Calculated properties

We ran TASK on a vacancy on the Si site near the SiO₂-on-4H-SiC(1-100) interface (3.7 Å into the 4H-SiC from interface 1, at a site bonded to 4 C) (remark: one site in one model; the defect moves or rebonds away from this site; the same calculation in HSE06 missed its lab check) and found that its Fermi level above the 4H-SiC VBM at which charge states +2 and +1 have equal formation energy is 0.95 eV, its Fermi level above the 4H-SiC VBM at which charge states +1 and 0 have equal formation energy is 1.80 eV and its Fermi level above the 4H-SiC VBM at which charge states 0 and -1 have equal formation energy is 0.84 eV.